First-principles data

According to mBEEF, La5SnTe4 (I4/m) (remark: doubtful: it includes the strain energy of another functional's geometry) has an E_f of -1.60 eV/atom. At the r2SCAN level, Mo2PtC (P-3m1) shows an E_f of -0.17 eV/atom.